## CsK2OsO4 [I-4m2], (100) surface, 12.8 Å film
r2SCAN results
largest single-site spin moment (m_max): 0.457 Bohr magnetons